monoclinic indium gallium zinc oxide (No. 10), N$_{O}$-W$_{In}$ complex, Ga and Zn ordered in rows, charge +2, Cs symmetry; r²SCAN; bond length N-W (at the defect) 1.801 Å; net spin moment 0 μB